Simulation summary

Calculations on Sc6Bi4SeS [C2/m] with WC (remark: doubtful: it includes the strain energy of another functional's geometry) yield an alloy formation enthalpy from the Immm parent compounds Sc3Bi2Se and Sc3Bi2S of 0.299 meV atom⁻¹.